Formula; Symmetry; Method; Remark; Energy of mixing from CdAl2Se4 and CdIn2Se4 in the I-4 structure [meV/atom]
AlCdInSe4; I-4; rSCAN; doubtful: it includes the strain energy of another functional's geometry; 0.386